Calculated properties

Crystal & Space group & System & Theory & Remark & Result & experimental value \\
\hline
ZnSnSb₂ (zinc tin antimonide) & P4̄m2, no. 115 & (001) surface plane, 14.1 Å film & PBE+D3(BJ) & - & electron work function 4.36 eV & - \\
Mg2SnSiN4 & C2 & Al substituting for Sn, 1 in 4 & MACE-MPA-0+D3(BJ) (machine-learned potential) & - & substitutional energy -2.03 eV & - \\
(010) ordered NiGe₀.₅Si₀.₅ surface & Pmn2₁, no. 31 & 16.0 Å film & PBE & - & γ_surf 1.64 J m-2 & - \\
Ga3Al2As4Sb & R3m & (11-20) surface, 8.2 Å film & PBEsol & - & average distance from each atom to its closest neighbor 2.465 Å; slab thickness between the outermost nuclei 7.365 Å; minimum atomic pair distance r_min 2.427 Å & - \\
ordered Mg₀.₈Zn₀.₂O & R3̄m, no. 166 & neutral V_O (site 2 of 3), 40-atom cell & PBEsol & - & average outward displacement of the defect's nearest neighbors 0.014 Å; maximum atomic displacement in the host lattice 0.016 Å & - \\
(101̄0) WZ gallium(III) arsenide surface & - & 13.7 Å film & r2SCAN & - & electron affinity (EA) 3.87 eV & GaAs (F-43m): electron affinity 4.07 eV (300 K) \\
(100) GeSc₂Te₄ surface & I4̄m2, no. 119 & 5.9 Å film & PBE & - & valence band maximum below the vacuum level 5.01 eV & - \\
PbCaTe₂ & P4/mmm, no. 123 & neutral V_Te (next to 4 Ca and 2 Pb), 32-atom cell & WC & - & computed energy gap between occupied and unoccupied states 0.000 eV & - \\
AlB2-type yttrium diboride & - & neutral Oᵢ, 24-atom cell & r2SCAN & - & maximum atomic displacement in the host lattice 0.427 Å & - \\
(001) AlMoB MAB phase surface & - & 7.7 Å film & r2SCAN & - & γ_surf 2.96 J m-2 & - \\
1T-platinum ditelluride & - & neutral Hᵢ, 27-atom cell & PBE+D3(BJ) & - & DOS within ~0.4 eV of E_F 0.392 states/eV per atom & - \\
Rh₄CdZnO₈ & F4̄3m, no. 216 & - & r2SCAN & doubtful & formation energy -1.11 eV/atom & - \\